First-principles data

uncharged aqueous species [Cr(C2H5O7P2)(H2O)4], octahedral, quartet, ligand bound by 2 phosphoryl O, protonated at alcohol O and phosphoryl O; ligand, in any protonation state: 1-hydroxyethane-1,1-diphosphonate by B3LYP-D4/C-PCM with no outer waters -> shortest Cr–O(phosphoryl) bond length 1.910 angstrom, longest chromium–phosphoryl O bond length 1.940 angstrom, shortest Cr–O(aqua) bond length 2.010 angstrom, Cr–H2O bond length (max) 2.056 angstrom